First-principles data

HSE run on AlCu4Zn (C2/m) finished: average volume per atom = 12.7 Å3/atom
GGA-PBEsol run on Mg5S4Te (I-4m2), (001) plane strained biaxially by +2% finished: total (electronic + ionic) dielectric constant = 7.3